First-principles data

CaGe2Bi2 (space group #2) | r2SCAN | energy of formation: -0.32 eV per atom
La2SnO5 (space group #2) | r²SCAN+rVV10 | energy of formation: -3.10 eV per atom